Computed values

HSE run on rhombohedral Y₃TlK₄O₈ (R-3m) finished: calculated band gap = 3.01 eV
r²SCAN run on orthorhombic Au₂Ca (Imma) finished: electron occupation of the 5d subshell per gold atom = 9.8, barycentre of the filled part of the Au 5d band referenced to the Fermi energy = -4.52 eV
HSE run on rhombohedral PaFeCo₂O₆ (R3) finished: largest unsigned sphere-projected magnetic moment among iron sites = 4.04 μB, largest unsigned sphere-projected magnetic moment among cobalt sites = 2.57 μB
r²SCAN run on tetragonal Zn₂Au₄Ca (I4/mmm) finished: intraband plasma frequency = 5.73 eV, root-mean-square Fermi velocity = 8.40 ×10⁵ m/s, resistivity–mean free path product (ρλ) = 14.5 ×10⁻¹⁶ Ω m², ωp,min = 5.68 eV, ωp,max = 5.82 eV, resistivity–mean free path product along the best axis = 14.3 ×10⁻¹⁶ Ω m²
r²SCAN run on orthorhombic SnGa₄O₇ (Pmn2₁) finished: average Bader volume of Ga = 8.9 Å3, average Bader volume of Sn = 26.9 Å3, average Bader volume of O = 16.1 Å3
r²SCAN+rVV10 run on Ca3Ni (Cmcm) finished: reflectivity (450 nm) = 59 %, reflectivity (550 nm) = 66 %, reflectivity (633 nm) = 67 %, reflectivity (650 nm) = 66 %
r²SCAN run on orthorhombic PdCa₃As₂ (Pnma) finished: DOS effective mass md* of the conduction band = 1.3 m_0, Nc at 300 K = 3.8e+19 cm^-3, energy separation between the two lowest conduction bands = 0.00 eV, valence-band hole effective mass = 0.49 m_0, DOS effective mass m*_DOS (holes) = 2.0 m_0, VB effective density of states at 300 K = 6.8e+19 cm^-3
r²SCAN run on dhcp Y finished: elastic stiffness constant C11 = 72.4 GPa, elastic stiffness constant C12 = 29.1 GPa, elastic stiffness constant C13 = 16.6 GPa, elastic stiffness constant C33 = 80.7 GPa, elastic stiffness constant C44 = 23.4 GPa
r²SCAN run on Ca2Pd5Cu2Ge (P4/mbm) finished: average Bader volume of Ca = 12.5 Å3, average Bader volume of Pd = 19.6 Å3, average Bader volume of Cu = 12.8 Å3, average Bader volume of Ge = 17.2 Å3
r²SCAN run on tetragonal Au₄Ag₃Ge (I4/mmm) finished: average Bader charge of Ag = 0.23 e, average Bader charge of Au = -0.27 e, average Bader charge of Ge = 0.39 e
r²SCAN run on monoclinic Zn₆CuPt₂ (C2/m) finished: formation energy per atom = -0.37 eV/atom
r²SCAN run on hexagonal AlY₃N₂ (P6₃/mmc) finished: electronic DOS at the Fermi energy = 0.34 per eV per atom
r²SCAN run on monoclinic AgPtSr₄ (C2/c) finished: zz component of the Ag electric-field-gradient tensor in its principal axis system = -1.99 ×10²¹ V/m², EFG asymmetry (Ag) = 0.81
r²SCAN run on tetragonal Zn₃IrSc₄ (P4/mmm) finished: interband imaginary permittivity ε″ at 3 eV = 11, interband imaginary permittivity ε″ at 5 eV = 11
r²SCAN run on Sr2ZnSbO6 (R-3), 121Sb Mössbauer spectrum finished: antimony isomer shift referenced to InSb = 8.12 mm/s, Sb quadrupole coupling constant = -0.51 mm/s, zz component of the Sb electric-field-gradient tensor in its principal axis system = 1.15 ×10²¹ V/m², EFG asymmetry (Sb) = 0.00
r²SCAN run on Sr3Ga2Sn2 (Immm) finished: electron occupation of the 4s subshell per gallium atom = 1.2, barycentre of the filled part of the Ga 4s band referenced to the Fermi energy = -6.83 eV, electron occupation of the 4p subshell per gallium atom = 2.6, barycentre of the filled part of the Ga 4p band referenced to the Fermi energy = -2.67 eV, electron occupation of the 5s subshell per tin atom = 1.5, barycentre of the filled part of the Sn 5s band referenced to the Fermi energy = -7.37 eV
r²SCAN+rVV10 run on monoclinic NdPr₂Na₃Se₆ (C2/m) finished: DOS effective mass md* of the conduction band = 1.2 m_0, Nc at 300 K = 3.3e+19 cm^-3, energy separation between the two lowest conduction bands = 0.42 eV, valence-band hole effective mass = 1.1 m_0, DOS effective mass m*_DOS (holes) = 3.1 m_0, VB effective density of states at 300 K = 1.4e+20 cm^-3
r²SCAN+U run on Tl2NiVF6 (Fm-3m) finished: modulus of the Ni atomic spin moment with SO coupling = 1.77 μB, modulus of the V atomic spin moment with SO coupling = 2.31 μB, total spin moment (SOC included) = 5.00 μB per formula unit
r²SCAN+rVV10 run on Fr2CuI5 (Fmmm) finished: average Bader charge of Fr = 0.83 e, average Bader charge of Cu = 0.38 e, average Bader charge of I = -0.41 e
r²SCAN run on VNi12Cu3 (P4/mmm) finished: magnetization M = 0.31 μB/atom
r²SCAN run on tetragonal Ga₂Pd₄FeMn (P4/mmm) finished: average Bader charge of Mn = 0.91 e, average Bader charge of Fe = 0.72 e, average Bader charge of Pd = -0.65 e, average Bader charge of Ga = 0.48 e
r²SCAN+U run on cubic Ta₃CrBa₄O₁₂ (Im-3m) finished: electronic DOS at the Fermi energy = 0.18 per eV per atom
r²SCAN run on tetragonal Ru₄TaY₃ (P4/mmm) finished: intraband plasma frequency = 5.02 eV, root-mean-square Fermi velocity = 7.23 ×10⁵ m/s, resistivity–mean free path product (ρλ) = 14.3 ×10⁻¹⁶ Ω m², ωp,min = 4.13 eV, ωp,max = 5.41 eV, resistivity–mean free path product along the best axis = 12.4 ×10⁻¹⁶ Ω m²
r²SCAN run on orthorhombic Ga₅Ru₆Zr (Cmmm) (remark: metallic, and in good metals electrons carry most of the heat) finished: K/G = 2.20, longitudinal acoustic velocity = 5.82 km/s, speed of sound (transverse waves) = 3.10 km/s, average sound velocity = 3.46 km/s, Debye temperature θD = 426 K, glass limit of κ_lat = 1.1 W/(m K)
r²SCAN run on tetragonal ZnLa₂As₄ (P-4m2) finished: formation energy per atom = -1.08 eV/atom
r²SCAN+rVV10 run on monoclinic CuYKS₃ (P2₁/m) finished: ρλ figure of merit along the worst transport axis = 252 ×10⁻¹⁶ Ω m²
r²SCAN+rVV10 shifted to the HSE06 gap run on tetragonal LiNa₃Te₂ (P-4m2) finished: direct optical absorption onset E_onset at 1 μm⁻¹ = 3.12 eV, calculated absorption onset relative to the band gap = 0.02 eV, direct optical absorption onset E_onset at 10 μm⁻¹ = 4.00 eV, α_dir(589 nm) = 0.00 per μm, photovoltaic efficiency limit of a 0.5 μm film from direct optical transitions = 3.2 %
r²SCAN+rVV10 run on monoclinic PdH₆C₄O₄ (P2₁/m) finished: electron occupation of the 2p subshell per oxygen atom = 4.6, O 2p-band center vs. VBM (occupied states) = -5.76 eV
r²SCAN run on rhombohedral AlCmO₃ (R-3c) finished: electron occupation of the 3p subshell per aluminum atom = 0.6, Al 3p-band center vs. VBM (occupied states) = -4.63 eV, Cm 6d orbital occupancy per atom = 1.2, mean energy of filled Cm 6d states referenced to the top of the valence band = -3.38 eV, Cm 5f orbital occupancy per atom = 7.1, mean energy of filled Cm 5f states referenced to the top of the valence band = -1.07 eV
r²SCAN run on tetragonal Co₄YCaP₄ (P4/mmm) finished: formation energy per atom = -0.94 eV/atom
r²SCAN run on Gd3CdAlS7 (P63) finished: formation energy per atom = -1.84 eV/atom
r²SCAN+rVV10 run on K2AtBr (R-3m) finished: electron occupation of the 3p subshell per potassium atom = 6.0, K 3p-band center vs. VBM (occupied states) = -12.71 eV, electron occupation of the 6p subshell per astatine atom = 5.7, At 6p-band center vs. VBM (occupied states) = -0.67 eV, electron occupation of the 4p subshell per bromine atom = 5.8, Br 4p-band center vs. VBM (occupied states) = -1.74 eV